Calculated properties

| crystal | symmetry | functional | result |
|---|---|---|---|
| La₂Cd₃Sn₃O₁₂ | P-1, #2 | r2SCAN meta-GGA | volume 13.3 Å³/atom |
| Cs₂KAlP₂ | Ibam, #72 | r2SCAN+rVV10 | bulk modulus 20 GPa |
| LiGa₂SbO₆ | R3, #146 | DFT (PBE) | mean electron effective mass 0.29 m_e |
| Zr₂CHF | P3m1, #156 | r2SCAN+rVV10 | density 5.93 g/cm³; energy above competing phases 82 meV/atom; cohesive energy 6.21 eV/atom; states at Fermi level 0.13 per eV per atom |
| CrO(OH) | R3m | r2SCAN+rVV10 | mean electron effective mass 2.33 m_e |
| Ga₅GeP₃S | C222₁, #20 | r2SCAN, of the electrons alone, at long wavelengths | refractive index 3.166; birefringence 0.043 |
| Ra₂SrCl₆ | Immm, #71 | r2SCAN+rVV10 | volume 32.5 Å³/atom |
| Li₉Cu₅Si₅ | R3m, #160 | r2SCAN meta-GGA | formation energy -0.28 eV/atom |
| NaCuTe | P2₁/m, #11 | r2SCAN+rVV10 | net magnetic moment 0.00 μB/atom |
| K₃Lu(PO₄)₂ | P-3m1, #164 | r2SCAN meta-GGA | density 3.91 g/cm³; energy above competing phases 8 meV/atom; cohesive energy 5.40 eV/atom |
| ThIr2Be2 | I4/mmm | DFT (PBEsol) | net magnetic moment 0.00 μB/atom |
| AcPtSn | P-62m, #189 | r2SCAN meta-GGA | volume 25.8 Å³/atom |